Simulation summary

r2SCAN meta-GGA gives Ir3S8 [R-3] a shear modulus of 89 GPa and a Young's modulus of 216 GPa.
r²SCAN+rVV10 gives HgCsI3 [P21/c] an energy of formation of -0.93 eV per atom.
r2SCAN meta-GGA predicts that FeK2O4 [Pnma] has a volume of 16.2 Å³ per atom.
r2SCAN meta-GGA gives AlAgTi2 [P4/mmm] (remark: the magnetic order is undecided) a largest atomic moment of 0.81 μB, a magnetisation of 0.36 T, a size of the spin polarisation at Fermi level of 28 % and a lead of parallel spins over the best other order of 1 meV per magnetic atom.